Calculated properties

compound; case; theory; remark; outward kinetic energy left to the SiCl once it has escaped (estimated after a recoil of 44.05 eV) [eV]
β-Si3N4(0001) with 6.0 NH2 and 6.0 NH per nm², then modified (NH2 replaced by Cl: 0.7 per nm²); recoil ejection of SiCl from the surface, kick along the outward normal to the group SiCl as a whole, which has 3 Si-N bonds to the surface and whose Si lies 2.30 Å below the highest atom, 1.50 nm² cell at 0 K; r2SCAN molecular dynamics; "not checked against measurements; it's so stretched that it may come apart"; 24.31